Simulation summary

compound & symmetry & theory & result \\
\hline
hexagonal ZnYGe & P$\bar{6}$m2, #187 & r2SCAN meta-GGA & unscreened intraband plasma energy 4.35 eV; lowest principal unscreened plasma frequency 3.92 eV; first (lowest) plasmon energy 0.92 eV; interband absorption onset energy 1.01 eV; energy width of the transparent range above the plasmon 0.08 eV; absorptance averaged over the solar spectrum in the opaque limit 53 % \\
hexagonal InPtCa & P$\bar{6}$2m, #189 & r2SCAN meta-GGA & unscreened intraband plasma energy 3.94 eV; lowest principal unscreened plasma frequency 3.83 eV; first (lowest) plasmon energy 10.95 eV; negative of the ratio of the real to the imaginary part of the permittivity at 633 nm 0.72; absorptance averaged over the solar spectrum in the opaque limit 38 %; T$_{lum}$ (film thickness 10 nm) 37 % \\